{"compound": "Sr6NiRu2O12", "space_group": "C2/m", "method": "HSE06", "magnitude of the largest Ni magnetic moment within atomic spheres [Bohr magnetons]": 1.70, "magnitude of the largest Ru magnetic moment within atomic spheres [Bohr magnetons]": 1.55, "magnitude of the largest O magnetic moment within atomic spheres [Bohr magnetons]": 0.19}
{"compound": "Cr2PaNpO8", "space_group": "C2", "method": "r²SCAN+U", "modulus of the Cr atomic spin moment with SO coupling [Bohr magnetons]": 2.38, "modulus of the Np atomic spin moment with SO coupling [Bohr magnetons]": 1.67, "net spin magnetisation including spin-orbit coupling [μB per formula unit]": 1.88}